Sc2Sn7 (space group I-4m2) (wavelength: 633, thickness: 10) was studied in PBEsol, from the optical spectrum, where its free-carrier plasma frequency ω_p equals 4.57 eV.
Within r²SCAN, from the optical spectrum, tetragonal Sr-Mg-Pt compound SrMg2Pt2 (space group I4/mmm) is found to have a free-carrier plasma frequency ω_p of 5.20 eV.
Within r²SCAN, from the optical spectrum, Ni3GeSb (space group P-6m2) is found to have a free-carrier plasma frequency ω_p of 4.81 eV.
cubic platinum digermanide (PtGe2) (space group Fm-3m) was studied in r²SCAN, from the optical spectrum, where its free-carrier plasma frequency ω_p equals 6.23 eV.
Within r²SCAN, from the optical spectrum, orthorhombic rubidium iridium oxide (RbIrO3) (space group Cmcm) (wavelength: 633, thickness: 10) is found to have a free-carrier plasma frequency ω_p of 2.58 eV.
Within r²SCAN, from the optical spectrum, hexagonal dipotassium diselenide (KSe) (space group P63/m) is found to have a free-carrier plasma frequency ω_p of 2.28 eV.
FeSi-type PdGa was studied in r²SCAN, from the optical spectrum, where its free-carrier plasma frequency ω_p equals 4.71 eV.
Within r²SCAN+rVV10, from the optical spectrum, Ti2GaN (space group P63/mmc) is found to have a free-carrier plasma frequency ω_p of 3.79 eV.